Relaxed structures from a DFT study of interstitial Na at the Zn core of the 30° Shockley partial in ZnTe (F-43m)

They can include metastable forms and reference structures, such as a clean host or a free molecule. Learned potentials proposed many of the starting structures, and made any amorphous part.

The defect in the dipole's cell (NaTe288Zn288, charge -1), relaxed in r2SCAN:
577
Lattice="23.1802 -21.2111 1.0321 21.8721 21.2111 -1.1864 0 0 17.2967" pbc="T T T"
Te 11.877 10.114 -0.569
Zn 29.394 11.072 -0.526
Te 29.39 13.696 -0.488
Te 16.929 6.585 -0.391
Te 24.458 6.617 -0.358
Zn 19.425 7.47 -0.355
Zn 26.941 7.518 -0.424
Te 19.412 10.124 -0.379
Te 26.911 10.157 -0.434
Zn 14.385 10.989 -0.447
Zn 21.91 11.016 -0.377
Te 14.415 13.658 -0.432
Zn 16.929 14.534 -0.353
Zn 24.422 14.566 -0.381
Zn 24.527 3.973 -0.283
Te 21.923 13.665 -0.346
Te 24.461 17.209 -0.303
Zn 19.504 18.093 -0.248
Zn 22.225 0.437 -0.086
Zn 14.733 0.343 -0.003
Zn 19.894 -3.097 0.103
Zn 27.389 -3.089 0.102
Te 17.422 -3.984 0.17
Te 32.611 -3.851 0.242
Te 15.006 -7.516 0.357
Zn 32.57 -6.548 0.359
Zn 12.473 -3.079 0.355
Zn 33.233 0.751 0.458
Zn 10.016 -6.627 0.593
Te 10 -4.022 0.645
Zn 35.228 -3.094 0.638
Te 40.165 -4.021 0.77
Zn 5.091 -3.087 0.814
Te 42.841 -0.461 0.919
Te 5.183 -0.44 0.934
Te 35.597 -0.46 1.043
Zn 2.739 0.46 1.037
Zn 40.381 0.452 0.979
Te 40.545 3.097 1.191
Zn 5.517 3.975 1.282
Zn 35.633 4.061 1.341
Te 35.675 6.686 1.409
Zn 8.107 7.468 1.484
Te 10.687 2.974 1.566
Te 33.186 3.194 1.587
Zn 30.661 7.587 1.606
Te 30.649 10.209 1.624
Zn 13.169 3.898 1.718
Te 13.151 6.573 1.671
Te 28.201 6.636 1.729
Te 15.65 10.116 1.724
Zn 25.659 11.039 1.735
Zn 28.155 14.585 1.689
Zn 28.265 3.992 1.766
Te 20.701 6.606 1.815
Zn 15.652 7.451 1.756
Zn 23.191 7.495 1.799
Te 23.166 10.141 1.782
Zn 18.153 10.998 1.779
Te 18.176 13.654 1.808
Te 25.661 13.679 1.769
Zn 20.681 14.547 1.822
Te 18.285 3.071 1.873
Te 25.796 3.09 1.885
Zn 20.767 3.956 1.892
Te 20.732 17.197 1.902
Zn 23.24 18.107 1.873
Te 31.01 -0.367 1.952
Zn 11.169 0.299 1.982
Te 23.493 -0.452 2.093
Zn 18.495 0.429 2.091
Zn 25.954 0.45 2.055
Zn 31.079 -3.03 2.219
Te 16.049 -0.472 2.165
Te 26.155 -18.101 2.291
Zn 21.177 -17.214 2.321
Te 21.167 -3.98 2.275
Te 28.663 -3.988 2.306
Zn 16.164 -3.107 2.337
Zn 23.647 -3.095 2.256
Te 21.25 -14.568 2.396
Te 28.755 -14.574 2.407
Zn 23.755 -13.684 2.377
Te 23.773 -11.033 2.398
Zn 26.277 -10.161 2.415
Zn 18.777 -10.144 2.437
Te 18.748 -7.506 2.413
Te 26.263 -7.505 2.376
Zn 28.77 -6.652 2.418
Zn 21.234 -6.623 2.363
Zn 16.293 -13.659 2.483
Te 31.302 -11.064 2.504
Te 16.287 -11.027 2.518
Te 33.826 -7.503 2.541
Zn 13.754 -6.647 2.534
Te 13.714 -4.03 2.485
Zn 33.808 -10.191 2.605
Zn 11.279 -10.145 2.683
Te 11.266 -7.526 2.727
Zn 36.347 -6.682 2.763
Zn 8.807 -3.099 2.85
Te 36.403 -4.009 2.864
Zn 38.947 -3.126 2.948
Te 6.304 -3.996 2.951
Na 33.608 -1.391 3.064
Te 8.859 -0.474 3.085
Zn 6.439 0.482 3.089
Zn 44.084 0.455 3.095
Te 39.191 -0.476 3.168
Te 1.488 -0.449 3.187
Zn 36.771 0.492 3.228
Te 6.776 3.111 3.448
Zn 39.349 4.01 3.375
Te 36.856 3.121 3.485
Zn 9.366 3.92 3.64
Zn 34.425 7.567 3.583
Zn 31.929 4.099 3.709
Te 9.352 6.592 3.671
Te 31.926 6.718 3.749
Zn 11.873 7.439 3.815
Te 11.88 10.124 3.76
Zn 29.392 11.075 3.796
Te 29.389 13.698 3.837
Te 14.505 3.05 3.935
Te 16.932 6.594 3.936
Zn 26.938 7.517 3.89
Te 19.412 10.128 3.945
Te 26.911 10.156 3.887
Zn 14.39 10.984 3.88
Zn 21.91 11.018 3.946
Te 14.422 13.651 3.898
Zn 24.423 14.567 3.942
Te 29.509 3.119 3.954
Zn 16.992 3.938 4.016
Zn 24.525 3.977 4.032
Te 24.456 6.62 3.963
Zn 19.428 7.475 3.97
Te 21.923 13.666 3.977
Zn 16.936 14.525 3.977
Te 24.461 17.21 4.018
Zn 29.703 0.485 4.091
Te 22.051 3.082 4.067
Zn 19.516 18.089 4.082
Te 27.249 -0.442 4.229
Zn 22.23 0.44 4.237
Te 12.353 -0.499 4.31
Te 19.77 -0.456 4.264
Zn 14.785 0.423 4.314
Te 24.932 -3.973 4.436
Zn 19.901 -3.097 4.429
Te 22.404 -18.107 4.474
Zn 24.924 -17.214 4.461
Te 24.999 -14.561 4.537
Te 22.501 -7.5 4.529
Zn 24.997 -6.624 4.528
Te 17.433 -3.992 4.498
Zn 27.419 -3.082 4.464
Te 17.522 -14.562 4.633
Zn 20.019 -13.675 4.568
Zn 27.519 -13.694 4.572
Te 20.026 -11.031 4.593
Te 27.539 -11.031 4.585
Zn 22.523 -10.148 4.56
Te 30.057 -7.497 4.606
Zn 17.489 -6.627 4.579
Te 32.564 -3.921 4.576
Zn 12.454 -3.107 4.636
Zn 15.034 -10.152 4.692
Zn 30.057 -10.178 4.661
Te 15.011 -7.526 4.685
Zn 32.572 -6.637 4.682
Te 12.538 -11.02 4.826
Zn 10.02 -6.644 4.911
Te 10.001 -4.032 4.983
Te 40.178 -4.028 5.101
Zn 35.154 -3.229 5.085
Zn 5.093 -3.088 5.132
Te 5.19 -0.44 5.243
Te 42.859 -0.466 5.263
Zn 40.412 0.459 5.338
Te 35.427 -0.471 5.387
Zn 10.044 0.301 5.407
Zn 2.745 0.462 5.356
Te 40.56 3.102 5.527
Zn 5.532 3.97 5.623
Zn 35.701 4.094 5.666
Te 35.678 6.707 5.736
Te 10.585 2.967 5.808
Zn 8.116 7.448 5.843
Zn 33.215 0.754 5.92
Te 33.19 3.301 5.914
Zn 30.662 7.581 5.918
Te 30.651 10.203 5.941
Te 13.126 6.521 5.997
Zn 28.146 14.582 6.014
Zn 13.133 3.816 6.052
Zn 28.241 4.01 6.101
Te 20.701 6.607 6.138
Te 28.197 6.645 6.052
Zn 15.627 7.426 6.084
Zn 23.189 7.496 6.122
Te 15.642 10.098 6.053
Te 23.164 10.14 6.105
Zn 18.146 10.986 6.107
Zn 25.656 11.035 6.056
Te 18.177 13.645 6.137
Te 25.655 13.673 6.092
Zn 20.682 14.542 6.149
Te 18.29 3.071 6.2
Te 25.785 3.091 6.205
Zn 20.769 3.959 6.214
Te 20.738 17.193 6.232
Zn 23.247 18.105 6.2
Te 30.98 -0.431 6.347
Te 23.502 -0.449 6.411
Zn 18.495 0.427 6.403
Zn 25.968 0.452 6.367
Te 16.049 -0.466 6.479
Te 26.163 -18.101 6.616
Te 21.172 -3.977 6.601
Te 28.74 -3.957 6.644
Zn 16.151 -3.106 6.646
Zn 23.653 -3.093 6.582
Zn 21.19 -17.208 6.651
Te 21.254 -14.563 6.722
Te 28.759 -14.578 6.739
Zn 23.759 -13.677 6.702
Te 23.777 -11.025 6.722
Zn 26.282 -10.15 6.739
Te 18.751 -7.503 6.74
Te 26.273 -7.492 6.7
Zn 21.238 -6.621 6.688
Zn 31.251 -3.093 6.702
Zn 16.307 -13.652 6.81
Te 31.303 -11.077 6.842
Te 16.29 -11.023 6.844
Zn 18.782 -10.141 6.762
Zn 13.751 -6.631 6.847
Zn 28.777 -6.623 6.751
Te 13.698 -4.015 6.8
Zn 33.806 -10.193 6.937
Te 33.822 -7.508 6.884
Zn 11.28 -10.143 7.004
Te 11.266 -7.524 7.053
Zn 36.351 -6.703 7.094
Te 36.422 -4.031 7.221
Zn 8.768 -3.061 7.154
Te 6.287 -4.006 7.275
Zn 38.955 -3.13 7.268
Zn 6.481 0.394 7.41
Zn 44.099 0.454 7.434
Te 1.503 -0.451 7.514
Te 8.874 -0.508 7.545
Te 39.114 -0.468 7.469
Zn 36.707 0.534 7.616
Zn 39.363 4.016 7.707
Te 6.762 3.058 7.785
Te 36.851 3.149 7.825
Zn 34.427 7.573 7.922
Zn 9.353 3.788 7.986
Te 9.362 6.51 8.013
Zn 31.892 4.128 8.096
Te 31.921 6.735 8.074
Zn 11.861 7.425 8.134
Te 11.877 10.111 8.084
Zn 29.392 11.074 8.115
Zn 26.931 7.524 8.217
Te 26.909 10.16 8.21
Zn 14.386 10.979 8.207
Te 14.418 13.648 8.232
Te 29.39 13.697 8.157
Te 14.49 3.011 8.263
Te 29.488 3.125 8.279
Zn 16.967 3.923 8.332
Te 16.929 6.583 8.258
Te 24.452 6.621 8.285
Zn 19.425 7.468 8.294
Te 19.413 10.121 8.27
Zn 21.911 11.014 8.272
Te 21.925 13.662 8.303
Zn 16.93 14.529 8.299
Zn 24.425 14.564 8.267
Te 24.466 17.207 8.345
Te 22.044 3.081 8.39
Zn 24.515 3.98 8.357
Zn 19.511 18.091 8.404
Te 12.336 -0.552 8.505
Te 27.232 -0.449 8.549
Zn 22.216 0.439 8.547
Zn 29.669 0.504 8.491
Te 19.756 -0.455 8.583
Zn 14.731 0.343 8.644
Zn 19.892 -3.097 8.749
Te 22.41 -18.107 8.804
Zn 24.928 -17.213 8.783
Te 17.421 -3.985 8.816
Te 24.939 -3.973 8.758
Zn 27.433 -3.097 8.783
Te 24.997 -14.56 8.86
Zn 20.021 -13.673 8.895
Zn 27.514 -13.687 8.894
Te 20.027 -11.03 8.919
Te 27.538 -11.025 8.908
Zn 22.525 -10.148 8.885
Te 22.504 -7.5 8.853
Te 30.057 -7.487 8.931
Zn 17.485 -6.621 8.902
Zn 24.999 -6.624 8.854
Te 32.583 -3.909 8.919
Te 17.522 -14.558 8.963
Zn 30.052 -10.161 8.981
Zn 15.033 -10.144 9.016
Te 15.005 -7.518 9.004
Zn 32.565 -6.6 9.022
Zn 12.472 -3.08 9.002
Te 12.537 -11.016 9.149
Zn 10.016 -6.629 9.239
Te 9.999 -4.023 9.292
Te 40.173 -4.023 9.427
Zn 35.114 -3.126 9.353
Zn 5.095 -3.087 9.463
Te 42.824 -0.462 9.574
Te 5.19 -0.44 9.584
Te 35.358 -0.451 9.684
Zn 2.748 0.461 9.689
Zn 40.361 0.45 9.658
Te 40.551 3.095 9.856
Zn 5.52 3.975 9.931
Zn 35.681 4.093 10.026
Te 35.669 6.708 10.07
Zn 8.108 7.468 10.133
Zn 33.152 0.747 10.227
Te 10.688 2.973 10.215
Te 33.169 3.301 10.247
Te 13.151 6.573 10.322
Zn 30.652 7.592 10.252
Te 30.646 10.211 10.263
Zn 28.156 14.585 10.336
Zn 13.17 3.898 10.367
Zn 28.223 4.018 10.444
Te 28.188 6.651 10.374
Zn 15.654 7.448 10.407
Te 15.653 10.112 10.377
Te 23.166 10.14 10.431
Zn 18.155 10.995 10.429
Zn 25.659 11.038 10.384
Te 25.662 13.678 10.418
Te 18.284 3.07 10.521
Te 25.771 3.091 10.524
Zn 20.766 3.956 10.541
Te 20.701 6.605 10.464
Zn 23.19 7.494 10.45
Te 18.18 13.651 10.457
Zn 20.684 14.544 10.471
Te 20.739 17.194 10.55
Zn 23.245 18.105 10.521
Zn 11.171 0.299 10.631
Te 23.471 -0.456 10.721
Te 30.937 -0.444 10.673
Zn 18.494 0.428 10.736
Zn 25.926 0.451 10.676
Te 16.047 -0.473 10.812
Te 26.159 -18.1 10.941
Te 21.166 -3.981 10.919
Zn 23.647 -3.098 10.9
Zn 21.184 -17.212 10.976
Te 21.251 -14.566 11.048
Zn 23.757 -13.681 11.028
Te 23.776 -11.029 11.048
Te 26.27 -7.497 11.027
Zn 21.234 -6.624 11.01
Te 28.73 -3.963 10.975
Zn 16.162 -3.107 10.983
Zn 31.243 -3.107 11.036
Te 28.756 -14.574 11.056
Zn 16.299 -13.651 11.141
Zn 26.281 -10.154 11.066
Zn 18.778 -10.143 11.086
Te 18.747 -7.505 11.06
Zn 28.774 -6.628 11.081
Te 13.712 -4.031 11.132
Te 31.302 -11.066 11.154
Te 16.285 -11.023 11.167
Te 33.823 -7.505 11.207
Zn 13.753 -6.648 11.181
Zn 33.809 -10.188 11.259
Zn 11.279 -10.146 11.332
Te 11.265 -7.527 11.373
Zn 36.339 -6.657 11.414
Te 36.388 -3.988 11.511
Zn 8.808 -3.1 11.498
Te 6.306 -3.997 11.6
Zn 38.924 -3.118 11.588
Te 8.862 -0.475 11.735
Zn 6.444 0.483 11.74
Zn 44.088 0.454 11.739
Te 1.491 -0.45 11.832
Te 39.075 -0.461 11.792
Zn 36.618 0.484 11.94
Zn 39.328 4.006 12.031
Te 6.779 3.112 12.097
Te 36.831 3.123 12.161
Zn 9.368 3.921 12.29
Te 9.354 6.593 12.319
Zn 34.414 7.574 12.26
Te 31.908 6.742 12.395
Te 11.88 10.127 12.412
Zn 29.392 11.075 12.444
Zn 31.884 4.13 12.452
Zn 11.873 7.442 12.465
Te 26.91 10.158 12.537
Zn 14.389 10.991 12.527
Te 14.42 13.657 12.54
Te 29.39 13.699 12.484
Te 14.507 3.05 12.584
Te 29.47 3.127 12.595
Te 16.934 6.593 12.587
Te 24.455 6.618 12.612
Zn 19.43 7.474 12.622
Zn 26.935 7.52 12.551
Te 19.414 10.127 12.596
Zn 21.912 11.017 12.597
Te 21.924 13.665 12.627
Zn 16.932 14.534 12.619
Zn 24.424 14.566 12.592
Te 22.049 3.08 12.717
Zn 16.995 3.937 12.667
Zn 24.523 3.974 12.692
Te 24.462 17.209 12.667
Zn 19.511 18.091 12.721
Zn 29.593 0.498 12.774
Te 19.766 -0.457 12.909
Te 27.162 -0.454 12.85
Zn 22.226 0.438 12.879
Te 12.356 -0.498 12.959
Zn 14.788 0.422 12.965
Te 22.409 -18.108 13.126
Zn 24.926 -17.213 13.11
Te 17.43 -3.993 13.144
Te 24.922 -3.981 13.079
Zn 19.897 -3.099 13.072
Zn 27.412 -3.094 13.103
Te 24.999 -14.561 13.186
Zn 20.011 -13.678 13.219
Zn 27.519 -13.693 13.22
Te 20.021 -11.034 13.242
Te 27.54 -11.031 13.233
Zn 22.518 -10.153 13.209
Te 22.495 -7.506 13.177
Zn 17.488 -6.628 13.227
Zn 24.989 -6.63 13.176
Te 32.593 -3.901 13.242
Te 17.514 -14.565 13.288
Zn 15.032 -10.151 13.345
Zn 30.057 -10.172 13.308
Te 15.009 -7.526 13.333
Te 30.06 -7.496 13.256
Zn 32.564 -6.58 13.339
Zn 12.455 -3.107 13.285
Te 12.534 -11.014 13.477
Zn 10.021 -6.645 13.56
Te 10.002 -4.032 13.631
Te 40.176 -4.022 13.732
Zn 35.131 -3.025 13.663
Zn 5.094 -3.089 13.782
Te 42.841 -0.463 13.885
Te 5.191 -0.442 13.891
Zn 40.384 0.448 13.944
Te 35.223 -0.389 14.013
Zn 2.747 0.461 14.002
Zn 10.046 0.301 14.057
Te 40.548 3.094 14.169
Zn 5.534 3.971 14.271
Zn 35.603 4.072 14.347
Te 35.663 6.696 14.394
Te 10.586 2.967 14.457
Te 33.134 3.243 14.54
Zn 8.117 7.452 14.491
Te 13.127 6.521 14.646
Zn 30.657 7.59 14.582
Te 30.648 10.212 14.59
Zn 13.135 3.816 14.7
Te 28.196 6.642 14.704
Zn 15.628 7.429 14.732
Te 15.642 10.101 14.698
Zn 25.658 11.034 14.709
Te 25.656 13.672 14.742
Zn 28.147 14.579 14.664
Zn 28.254 4.001 14.789
Te 20.705 6.605 14.789
Zn 23.194 7.492 14.776
Te 23.166 10.138 14.756
Zn 18.146 10.991 14.754
Te 18.174 13.65 14.781
Zn 20.679 14.546 14.795
Zn 23.242 18.106 14.846
Te 30.831 -0.46 14.886
Te 18.293 3.07 14.851
Te 25.788 3.089 14.86
Zn 20.774 3.956 14.868
Te 20.732 17.196 14.876
Zn 25.942 0.448 15.021
Te 16.054 -0.466 15.129
Te 23.48 -0.454 15.059
Zn 18.502 0.426 15.056
Te 21.16 -3.982 15.246
Zn 23.638 -3.097 15.221
Te 26.166 -18.101 15.264
Zn 21.175 -17.213 15.296
Zn 23.753 -13.684 15.35
Te 26.259 -7.507 15.347
Zn 21.232 -6.626 15.335
Te 28.706 -3.983 15.29
Zn 16.153 -3.106 15.295
Zn 31.193 -3.056 15.304
Te 21.248 -14.568 15.37
Te 28.761 -14.577 15.387
Te 23.771 -11.033 15.371
Zn 26.275 -10.16 15.387
Zn 18.775 -10.146 15.411
Te 18.746 -7.508 15.388
Zn 28.76 -6.636 15.394
Te 13.699 -4.013 15.449
Zn 33.128 0.719 15.407
Zn 16.286 -13.659 15.465
Te 31.305 -11.074 15.488
Te 16.285 -11.028 15.494
Te 33.821 -7.493 15.53
Zn 13.751 -6.63 15.497
Zn 33.804 -10.176 15.586
Zn 11.279 -10.14 15.659
Te 11.266 -7.52 15.703
Zn 36.345 -6.67 15.725
Te 36.422 -4.005 15.785
Zn 8.768 -3.062 15.803
Te 6.288 -4.008 15.924
Zn 38.951 -3.119 15.9
Te 39.15 -0.47 16.089
Zn 6.48 0.393 16.06
Zn 36.696 0.446 16.072
Zn 44.089 0.452 16.061
Te 8.873 -0.508 16.194
Te 1.497 -0.45 16.154
Zn 39.309 3.994 16.342
Te 6.762 3.058 16.434
Te 36.825 3.091 16.452
Zn 9.353 3.789 16.634
Zn 34.416 7.577 16.574
Zn 31.984 4.139 16.747
Te 9.362 6.512 16.661
Te 31.915 6.751 16.728
Zn 11.861 7.428 16.781
Te 14.491 3.011 16.911
Te 29.539 3.112 16.923
Zn 29.645 0.458 17.036
Te 22.052 3.08 17.045
Zn 16.968 3.924 16.981
Te 12.337 -0.551 17.153
Te 19.762 -0.455 17.24
Te 27.194 -0.449 17.205
Te 22.406 -18.109 17.445
Zn 24.924 -17.214 17.429
Te 24.909 -3.984 17.401
Te 24.997 -14.561 17.507
Zn 20.009 -13.683 17.541
Zn 27.514 -13.686 17.541
Zn 22.517 -10.156 17.533
Te 22.494 -7.509 17.501
Zn 24.988 -6.633 17.498
Te 17.513 -14.574 17.606
Te 20.021 -11.038 17.566
Te 27.541 -11.024 17.555
Zn 30.057 -10.154 17.626
Te 30.067 -7.478 17.571
Zn 17.485 -6.62 17.552
Zn 15.033 -10.142 17.665
Te 12.539 -11.01 17.801
